Simulation summary

We ran rev-vdW-DF2 on the reaction Pt(MeCp)(CH3)* → Pt(MeCp)* + CH3* on Si-terminated PtSi(011) (axes b < a < c) and found that its Pt-C distance in the transition state (breaking bond) is 2.20 Å, its magnitude of the transition state's imaginary frequency (rigid slab) is 30 cm-1, its net Bader charge on the adsorbate in the transition state is -1.03 e and its zero-point correction to the forward barrier is -0.04 eV.